First-principles data

rhombohedral Fe3Mn (space group R-3m)
functional: MEAM (force field)
lowest zone-center optical phonon frequency (negative if imaginary): 72.56 cm⁻¹

orthorhombic Ni2PtFe3 (space group Cmmm)
functional: EAM (force field)
lowest zone-center optical phonon frequency (negative if imaginary): 124.5 cm⁻¹

orthorhombic TiZr3N2 (space group Amm2)
functional: DFT-PBE
lowest zone-center optical phonon frequency (negative if imaginary): 56.43 cm⁻¹

orthorhombic Ga4InAs3Sb2 (space group Imm2)
functional: PET-OMat-S (machine-learned potential)
lowest zone-center optical phonon frequency (negative if imaginary): 39.51 cm⁻¹

Cr2AlAs (space group P21)
functional: SevenNet-l3i5 (machine-learned potential)
lowest zone-center optical phonon frequency (negative if imaginary): 94.84 cm⁻¹

hexagonal MoSeTe (space group P63mc)
functional: PET-OMAD-S+D3(BJ) (machine-learned potential)
lowest zone-center optical phonon frequency (negative if imaginary): 38.50 cm⁻¹

orthorhombic Mo3WC4 (space group Imm2)
functional: DFT-PBEsol
lowest zone-center optical phonon frequency (negative if imaginary): 198.4 cm⁻¹

monoclinic SnZnO3 (space group C2/m)
functional: DFT-PBE
lowest zone-center optical phonon frequency (negative if imaginary): 71.73 cm⁻¹

rhombohedral Ni2Fe3 (space group R-3m)
functional: PET-OMat-S (machine-learned potential)
lowest zone-center optical phonon frequency (negative if imaginary): 162.3 cm⁻¹

trigonal AlCaAs (space group P3m1)
functional: DFT-PBEsol
lowest zone-center optical phonon frequency (negative if imaginary): 152.5 cm⁻¹

monoclinic Cu6Ni (space group C2/m)
functional: MACE-MPA-0 (machine-learned potential)
lowest zone-center optical phonon frequency (negative if imaginary): 104.5 cm⁻¹

orthorhombic Ge3Si2C (space group Imm2)
functional: PET-MAD-S 1.6 (machine-learned potential)
lowest zone-center optical phonon frequency (negative if imaginary): 116.4 cm⁻¹